formula  symmetry  case  method  remark  highest zone-center phonon [cm-1]
BSi2P  I-42d  -  DFT (r2SCAN)  without LO-TO splitting  765
PdV  P4/mmm  -  HISS+SOC  without LO-TO splitting  259
BiAlBa2O6  Fm-3m  -  DFT-PBEsol  without LO-TO splitting  676
Bi2Mg2Sr  I4/mmm  +2% (001) biaxial strain  hybrid DFT (HSE06)  without LO-TO splitting  241
Ba4Ge3O10  I4/mmm  +0.75% axial strain in the [110] direction  DFT-PBEsol  without LO-TO splitting  598
BaAgBi  P63/mmc  -  PET-OMAD-S (machine-learned potential)  without LO-TO splitting  129
FeNi5  Cmmm  -  DFT (r2SCAN)  without LO-TO splitting  289
Cu3Au-type Pt3Zr  -  +1.5% (001) biaxial strain  DFT (r2SCAN)  without LO-TO splitting  167
CaBa2Se3  P-3m1  -  N12  without LO-TO splitting  208
ordered In0.75Al0.25Sb0.25As0.75  Cm  -  PET-OMat-S (machine-learned potential)  without LO-TO splitting  329
PtAu2  C2/m  -2.4% uniaxial strain along [100]  EAM (force field)  without LO-TO splitting  141
GaScO3  R32  -  PET-MAD-S 1.6 (machine-learned potential)  without LO-TO splitting  658
Re2NiO8  P-3m1  -  rVV10  without LO-TO splitting  980
In6AgBa  P4/mmm  -  PET-OMat-S (machine-learned potential)  without LO-TO splitting  159
Pt4TaHf  Pmmm  -  DFT-PBEsol  without LO-TO splitting  178
WVNbTi  F-43m  -1.5% (001) biaxial strain  DFT-PBEsol  without LO-TO splitting  250
NbHfS2Te2  P3m1  -  rVV10  without LO-TO splitting  301
NiMn2CoFe2  P4mm  with the lattice vectors of Fe2CoPt2Ni  DFT (r2SCAN)  without LO-TO splitting  277
ScAlCl6  C2  on the lattice of YAlCl6  r²SCAN+D3(BJ)  without LO-TO splitting  374
AlFe2Si2  P-3m1  -  MACE-MPA-0 (machine-learned potential)  without LO-TO splitting  380
ordered VNi2Al1.5Ga1.5  I4/mmm  -  DFT-PBEsol  without LO-TO splitting  339
CrTa4  I4/m  -  DFT-PBEsol  without LO-TO splitting  217
AuPS2  Pm  +2% biaxial strain in the (100) plane  vdW-DF2  without LO-TO splitting  514
InPd3  Pm-3m  (111) biaxial strain, ε∥ = +1.5%, ε⊥ = 0  DFT (LDA)  without LO-TO splitting  198